First-principles data

CmPd3 (space group Pm-3m) was studied in OFR2 (remark: not the ground state), where its density of states within about 0.2 eV of the Fermi energy equals 0.439 states/eV per atom, its avg. Fermi velocity v_F equals 4.728 10⁵ m/s, its spin polarization around the Fermi energy equals 3.27 % and its largest local spin magnetic moment μ_spin equals 6.689 Bohr magnetons. ordered Pb4SnSe3Te0.5S1.5 (space group Pm) was studied in GGA-PBEsol, where its mean interatomic distance between tellurium and its 6 nearest neighbouring atoms equals 3.143 angstrom and its mean interatomic distance between sulfur and its 6 nearest neighbouring atoms equals 2.981 angstrom.